DFT results

crystal & case & theory & remark & ΔE = E$_{final}$ − E$_{initial}$ [eV] \\
\hline
Si dangling-bond defect of the Si_2O≡Si type near the interface of HfSiO$_4$ on Si(001) & 0.6 Å into the Si from interface 2, the lower (001) face of Si against HfSiO4, total charge 0, reaction: Si• + HF → Si-F + H & LC-ωPBE & one path at one site in one model; the released atom ends up bonded, not free; an end point may not be fully relaxed; the path dips below its start; not checked against measurements & -0.63 \\
a regular O atom near the interface of amorphous HfO2 on amorphous InGa3Zn2O8 & 6.3 Å into the amorphous InGa3Zn2O8 from interface 2, total charge +1, reaction: O-H → H on another O, sought towards the channel's middle & HISS & one path at one site in one model; the start is hardly a minimum; the reactants have a lower arrangement; the products have a lower arrangement; not checked against measurements & -0.95 \\
intact In–O bond near the amorphous Al$_2$O$_3$/amorphous InGaZnO$_4$ interface & 2.0 Å into the amorphous InGaZnO4 from interface 1, total charge 0, reaction: among the atoms of In-O + HF, a step that breaks In-O, In-O, In-O, In-O, Zn-O, O-Al and O-H and forms In-O, In-O, In-F, In-O, O-Al, O-Al and O-H & r²SCAN+rVV10 & one path at one site in one model; not checked against measurements & -0.51 \\
Si$_2$N$_2$O on (001)-oriented Si & Si dangling bond (backed by three Si, a centre of the Pb family) near the interface, 0.8 Å into the Si from interface 1, total charge 0, reaction: Si-H → bare Si + H in a nearby bond & RPBE & one path at one site in one model; the same calculation in HSE06 missed its lab check & 1.69 \\
intact Si–O bond near the amorphous La$_2$O$_3$/amorphous SiO$_2$ interface & 2.7 Å into the amorphous SiO2 from interface 1, total charge 0, reaction: Si-O + a free H atom → Si• + H-O & HISS & one path at one site in one model; an end point may not be fully relaxed; may include a change elsewhere in the stack; the path dips below its end; not checked against measurements & -0.20 \\
Si DB (back bonds: 2 Ge, 1 O) near the HfO$_2$/SiO$_2$/Si$_{0.75}$Ge$_{0.25}$(001) interface (Si$_{0.75}$Ge$_{0.25}$ pseudomorphic to Si) & 0.4 Å into the Si0.75Ge0.25 from interface 4, the lower (001) face of Si0.75Ge0.25 against SiO2, total charge 0, reaction: Si-H + H2O → Si-OH + H2 & HSE06 hybrid DFT & one path at one site in one model; the molecule starts bonded to another atom; the products have a lower arrangement; not checked against measurements & 0.99 \\
As dangling bond with one As, one Ga and one In back-bond near the Al$_2$O$_3$/As-terminated In$_{0.5}$Ga$_{0.5}$As(001) interface & 1.3 Å into the In0.5Ga0.5As from interface 1, the upper As-terminated (001) face of In0.5Ga0.5As against Al2O3, total charge 0, reaction: As-H + HF → As-F + H2 & r²SCAN+rVV10 & one path at one site in one model; an end point may not be fully relaxed; the path dips below its start; not checked against measurements & 0.24 \\
N dangling bond bonded to two Si, close to the interface of Si$_3$N$_4$ on polar Al$_{0.25}$Ga$_{0.75}$N faces & 2.7 Å into the amorphous Si3N4 from interface 1, the metal face, (0001), of Al0.25Ga0.75N against Si3N4, total charge 0, reaction: N• + H2 → N-H + H & LC-ωPBE & one path at one site in one model; the dangling bond's spin starts on another atom; the released atom ends up bonded, not free; not checked against measurements & -1.78 \\
Si4O5N2 on Si(001) & Si dangling bond (backed by three Si, a model of the Pb1 centre) near the interface, 1.0 Å into the Si from interface 2, total charge 0, reaction: among the atoms of Si-F + H2O, a step that breaks Si-F and Si-O and forms Si-O and Si-F & HSE06 hybrid DFT & one path at one site in one model; not checked against measurements & 0.85 \\
Si DB (SiO2≡Si•) near the SiO$_2$/strained Si$_{0.75}$Ge$_{0.25}$(110) interface (Si$_{0.75}$Ge$_{0.25}$ lattice-matched to Si) & 1.4 Å into the amorphous SiO2 from interface 1, total charge 0, reaction: Si• + H2O → Si-OH + H & HSE06 hybrid DFT & one path at one site in one model; the released atom ends up bonded, not free; an end point may not be fully relaxed; the path dips below its start; not checked against measurements & -0.58 \\
regular Si-N bond near the interface of nitrided SiO2 on 4H-SiC(11-20) & 0.8 Å into the 4H-SiC from interface 1, total charge 0, reaction: among the atoms of Si-N + HF, a step that breaks F-H and forms Si-F and N-H & HISS & one path at one site in one model; not checked against measurements & 0.44 \\
a Si dangling bond (backed by three N) near the interface of Si3N4 on the polar faces of GaN & 5.1 Å into the amorphous Si3N4 from interface 2, the N face, (000-1), of GaN against Si3N4, total charge 0, reaction: Si• + HF → Si-F + H & HISS & one path at one site in one model; the start was held apart, and is no minimum; the path dips below its start; not checked against measurements & -0.38 \\